Calculated properties

compound  case  functional  remark  result
breakdown of CH3C(O)CCHC(CCH)CH(C)CH2 already adsorbed on ruthenium (10-15) into CH2CH(C)C(CCH)CHC* and CH3CO*  -  r²SCAN+rVV10//rev-vdW-DF2  not checked against measurements  energy change of the surface reaction, each species adsorbed on its own 0.02 eV
clean Mo(110)  reaction MoCl5 → MoCl4* + Cl* at a full inhibitor layer of tris(dimethylamino)(methyl)silane (bound by SiMe(NMe2)3 → SiC5H15N2* + C2H6N*; 1.3 per nm²), in-plane cell area 1.54 nm²  rev-vdW-DF2//r²SCAN+rVV10  not checked against measurements; the inhibitors move aside, over an unknown barrier  ΔE_r for forming the adsorbed products from the non-interacting reactants -2.38 eV
clean monoclinic HfO2(001) surface  etch step (*F)3(*O)2(*OH)HfF → the surface without it + HfF4(g) (HfF4 leaving; once the site has reacted with 4 HF), 1.06 nm² slab cell  HSE06-D3(BJ)//r²SCAN+rVV10  not checked against measurements; the surface is metastable, as it has a lower form  overall reaction energy to the desorbed products 3.60 eV; energy change on desorption of the gaseous product 2.73 eV
the reaction RhO(acac)* → Rh(acac)* + O* on Rh(111)  acac: acetylacetonate  r²SCAN+rVV10//rev-vdW-DF2  this method puts whole depositions too far uphill; the slab's lower magnetic state isn't used  energy change of the surface reaction, each species adsorbed on its own 0.33 eV
the reaction Al(N(CH3)2)(Cp)* → Al(N(CH3)2)* + (Cp)* on Al-terminated γ-TiAl(110)  -  rev-vdW-DF2  this method puts whole depositions too far uphill  energy change of the surface reaction, each species adsorbed on its own 0.69 eV
a-SiO2 (4.1 OH/nm²)  reaction Ru(tmm)(CO)3 → Ru(tmm)(CO)2* + CO (Ru(tmm)(CO)3 = tricarbonyl(trimethylenemethane)ruthenium) at a full inhibitor layer of trimethoxy(propyl)silane (bound by Si(nPr)(OMe)3 + H* → SiC5H13O2* + CH4O; 2.8 per nm²), less one molecule per cell,, in-plane cell area 1.45 nm²  optB88-vdW//r²SCAN+rVV10  not checked against measurements; one patch of a glass that a learned potential made; the slab has a lower form  ΔE_r for forming the adsorbed products from the non-interacting reactants 0.45 eV
the reaction CH3N(CH3)CH2C(CH2)O* + O* → CH3N(CH2)CH2C(CH2)O* + OH* on Cu(111)  -  RPBE//rev-vdW-DF2  not checked against measurements  energy change of the surface reaction, each species adsorbed on its own 0.36 eV
the reaction CH3CHOH* → CH3CHO* + H* on W(110)  -  RPBE//rev-vdW-DF2  not checked against measurements  energy change of the surface reaction, each species adsorbed on its own -1.21 eV
SiH3N(CH3)2* dissociation into SiH2N(CH3)2* and H* on the Si-terminated C49-TiSi2(021) surface (a < c < b)  -  rev-vdW-DF2  not checked against measurements; the surface itself rearranges  energy change of the surface reaction, each species adsorbed on its own -0.39 eV